FeNi (space group Fd-3m), (110) surface by PBEsol → γ_surf 2.64 J m⁻²
(NO2)Cu2F5 (space group #15), (010) surface plane by r2SCAN+rVV10 → γ_surf 0.74 J m⁻²
AgHg6InSi4O4F24 (space group #1), (141) surface plane by r²SCAN → γ_surf 0.31 J m⁻²
KTiTe2 (space group #8), (10-1) surface plane by r2SCAN+rVV10 → γ_surf 0.37 J m⁻²
Mn6PbSn (space group P-6m2), (21-30) surface by r²SCAN → γ_surf 0.94 J m⁻²
Sr5Ni2Pd11 (space group #166), (0001) surface plane by r²SCAN → γ_surf 1.00 J m⁻²
ScNiCuAl (space group #216), (331) surface plane, nonmagnetic calculation by r²SCAN → γ_surf 1.67 J m⁻²
VCo3Pd2 (space group #12), (010) surface plane by PBEsol → γ_surf 2.11 J m⁻²